Formula & System & Functional & Remark & Log10 of the net rate per site in s⁻¹, ignoring competing reactions (250 °C) & Log10 of the net rate per site in s⁻¹, ignoring competing reactions (400 °C) & Log10 of the net rate per site in s⁻¹, ignoring competing reactions (550 °C) \\
\hline
a-SiO2 slab with 4.1 surface OH per nm² & reaction O-[C2H6ClSi]* + MoCl5 → O-MoCl4* + [C2H6ClSi]Cl at a full inhibitor layer of dichlorodimethylsilane (bound by SiMe2Cl2 + H* → SiC2H6Cl* + HCl; 2.8 per nm²), 1.45 nm² supercell, gas pressure 10 Pa & transition-state theory on rev-vdW-DF2//r2SCAN+rVV10 & not checked against measurements; an unconfirmed saddle; one patch of a glass that a learned potential made; the slab has a lower form; with estimated vibrations & -22.4 & -17.8 & -14.9 \\